| compound | symmetry | case | functional | remark | result |
|---|---|---|---|---|---|
| AlPSeZn | R3m, No. 160 | temperature: 300 | Boltzmann equation in PET-MAD, on a structure that the potential relaxed and DFT didn't | - | share of the lattice thermal conductivity that is tunnelling between modes at 300 K by the Boltzmann equation in a learned potential 2.21 %; share of the heat-carrying phonons' scattering that is by four-phonon collisions at 300 K by the Boltzmann equation in a learned potential 11.4 %; free path beyond which half of the heat is carried at 300 K by the Boltzmann equation in a learned potential 91.0 nm; lattice thermal conductivity along a at 300 K by the Boltzmann equation in a learned potential 21.85 W/(m K); lattice thermal conductivity along b at 300 K by the Boltzmann equation in a learned potential 21.85 W/(m K); lattice thermal conductivity along c at 300 K by the Boltzmann equation in a learned potential 10.35 W/(m K) |
| Al5Ba4GaMoO16 | I-4m2, No. 119 | - | DFT (PBEsol) | - | formation energy -2.9 eV/atom |
| BeGa2Hf | P4/mmm, No. 123 | - | G0W0 from r2SCAN | - | lifetime of electrons at 2 eV by G0W0 16.9 fs; inelastic mean free path of electrons at 2 eV by G0W0 11.4 nm; inelastic mean free path of electrons at 5 eV by G0W0 2.0 nm; lifetime of holes at 2 eV by G0W0 18.1 fs; inelastic mean free path of holes at 2 eV by G0W0 11.4 nm |
| CaO2Zn | R-3m, No. 166 | - | r2SCAN meta-GGA | - | shear modulus 42 GPa; Young's modulus 114 GPa |
| MgPd2Sn | Fm-3m, No. 225 | (331) slab | r2SCAN meta-GGA | - | surface energy 1.1 J/m2 |
| Ge3O8Si | Immm, No. 71 | - | r2SCAN, averaged at 300 K, over all directions | - | mean hole mass 1.37 mₑ |
| RuZn5 | I4/m, No. 87 | - | DFT (PBEsol) | - | shear modulus 53 GPa; Young's modulus 140 GPa |
| CaCrF3LaO4 | Cc, No. 9 | - | r2SCAN meta-GGA | - | formation energy -3.2 eV/atom |
| BaCu2O2 | I4_1/amd, No. 141 | - | HSE06 hybrid DFT | - | highest vibration at Γ, without the longitudinal shift, in HSE06 607 cm⁻¹; strength of the strongest infrared line in HSE06 539 km/mol per formula unit; strength per volume of all the infrared lines in HSE06 20.68 km/mol per Å³; share of the strongest infrared line in the strength of all, in HSE06 31 % |
| AlO6SiSr2 | Fm-3m, No. 225 | - | r2SCAN meta-GGA | - | spin polarisation of the current, negative for the minority spin 0.00 %; lowest plasma frequency of any direction 2.49 eV; highest plasma frequency of any direction 2.49 eV; resistivity times mean free path 19.6 10⁻¹⁶ Ω m²; resistivity times mean free path, along the best axis 19.6 10⁻¹⁶ Ω m²; resistivity times mean free path, along the worst axis 19.6 10⁻¹⁶ Ω m² |
| BaTeF | P4/nmm | (101) surface | r2SCAN meta-GGA | perhaps lowered by a distortion | surface energy 0.2 J/m2 |
| Ca4GeSi | Cmmm, No. 65 | - | r2SCAN meta-GGA | - | volume 35 Å³/atom |
| PbSb2Te | R3m, No. 160 | - | HSE06 hybrid DFT | - | computed least direct gap 0.59 eV |
| BaCd3LiSb4Y | P2_1/m, No. 11 | temperature: 600, bands: hse06 | Boltzmann transport with scattering in proportion to the density of states (r2SCAN's bands fitted to HSE06's, with spin-orbit coupling) | - | Seebeck coefficient without doping at 600 K, with scattering in proportion to the density of states 218 μV/K |
| CoFe3Pa2 | Pmna, No. 53 | - | r2SCAN meta-GGA | - | volume 15 Å³/atom |
| O4TeZn | P2/c, No. 13 | - | HSE06 hybrid DFT | - | computed band gap 2.7 eV |
| K2Na2Sn2Sb2IBr | R3m | - | HSE06+D3 | - | computed band gap 1.7 eV |
| SSe2 | P2/c, No. 13 | - | r2SCAN meta-GGA | - | volume 30 Å³/atom |
| CaO3Pt | Cmcm, No. 63 | temperature: 300 | r2SCAN meta-GGA | - | lattice thermal conductivity in its best direction at 300 K by the Boltzmann equation in r2SCAN 45.76 W/(m K); mean lattice thermal conductivity with one isotope of each element at 300 K by the Boltzmann equation in r2SCAN 26.98 W/(m K); share of the heat-carrying phonons' scattering that is by four-phonon collisions at 300 K by the Boltzmann equation in r2SCAN 4.7 %; free path beyond which half of the heat is carried at 300 K by the Boltzmann equation in r2SCAN 47.7 nm; lattice thermal conductivity along a at 300 K by the Boltzmann equation in r2SCAN 45.76 W/(m K); lattice thermal conductivity along b at 300 K by the Boltzmann equation in r2SCAN 12.09 W/(m K) |
| InN6P4 | C2/m, No. 12 | - | r2SCAN meta-GGA | - | density 3.08 g/cm³; energy above competing phases 100 meV/atom; cohesive energy 4.43 eV/atom |
| Al5CsMg6Te14 | P1, No. 1 | start: r²SCAN | GW (G0W0 from r2SCAN) | - | computed band gap 3.7 eV |
| DyGaSn | P6_3/mmc, No. 194 | - | r2SCAN meta-GGA | - | formation energy -0.5 eV/atom |
| V2CH | R-3m, No. 166 | - | r2SCAN meta-GGA | - | density 5.67 g/cm³; energy above competing phases 7 meV/atom; states at Fermi level 0.53 per eV per atom |
| BaPbGe | Pnma | - | HSE06 hybrid DFT | - | computed least direct gap 0.67 eV; computed band gap with spin-orbit coupling 0.48 eV |